compound; space group; system; method; remark; result
monoclinic strontium silver vanadium oxide SrAgVO4; No. 11; neutral silver-site vacancy (v(Ag)), 28 atoms/cell; DSH; -; "computed max. energy gap near E_F 3.978 eV; computed E_LUMO − E_HOMO 0.474 eV; cell spin magnetic moment 1 μ_B; maximum site-projected spin moment 0.241 μ_B"
cubic intermetallic CoPtZn2; No. 225; copper dopant on a zinc site (Cu(Zn)), substituted fraction x = 1/16; HISS; -; electronic density of states near the Fermi level (within about 0.4 eV) 0.240 states/eV per atom
hexagonal intermetallic Mg2Ga; No. 189; (10-10)-oriented surface, 9.4 Å thick film; PBEsol+D3(BJ); doubtful: it includes the strain energy of another functional's geometry; surface energy 1.1 J/m^2
monoclinic intermetallic La2PtGa; No. 11; (010)-oriented surface, 10.8 Å thick film; r²SCAN+SOC; -; electronic density of states near the Fermi level (within about 0.2 eV) 0.858 states/eV per atom
monoclinic Zr2Sn2S7Se; No. 6; -; rVV10; without LO-TO splitting; highest Γ-point phonon frequency 311 1/cm
tetragonal intermetallic LaNiRhSn2; No. 129; -; DFT-PBEsol; -; lowest optical phonon frequency at Γ (imaginary shown as negative) 60.67 1/cm
tetragonal intermetallic Ir3Co4; No. 139; -; DFT-r2SCAN; -; net magnetization 1.3 μ_B/atom
rhombohedral intermetallic La2Rh3Au; No. 166; neutral rhodium-site vacancy (V(Rh)), 24 atoms/cell; DFT-r2SCAN; -; electronic density of states near the Fermi level (within about 0.4 eV) 0.631 states/eV per atom